{"formula": "In₆N₃S₂O", "sg": "C2/m", "xc": "GGA-PBEsol", "minimum optical phonon frequency ω_min at the Γ point (imaginary modes negative) [1/cm]": -126.7}
{"formula": "manganese telluride", "sg": "I4̄m2", "xc": "MGGAC", "magnetic moment per atom [μB per atom]": 0.00}